- LaYRu<sub>2</sub>Ga<sub>2</sub> (space group P-3m1, trigonal): DFT (r2SCAN) number of electrons in occupied 5d states per La atom 2.0, normalized first moment of the occupied La 5d projected density of states about E<sub>F</sub> -2.18 eV, number of electrons in occupied 4f states per La atom 0.2, normalized first moment of the occupied La 4f projected density of states about E<sub>F</sub> -1.36 eV, number of electrons in occupied 4d states per Y atom 1.9, normalized first moment of the occupied Y 4d projected density of states about E<sub>F</sub> -2.47 eV
- Pd<sub>6</sub>PtGe<sub>2</sub> (space group R-3m, rhombohedral): DFT (r2SCAN) number of electrons in occupied 4d states per Pd atom 9.3, normalized first moment of the occupied Pd 4d projected density of states about E<sub>F</sub> -2.98 eV, number of electrons in occupied 5d states per Pt atom 9.0, normalized first moment of the occupied Pt 5d projected density of states about E<sub>F</sub> -3.47 eV, number of electrons in occupied 4s states per Ge atom 1.4, normalized first moment of the occupied Ge 4s projected density of states about E<sub>F</sub> -9.56 eV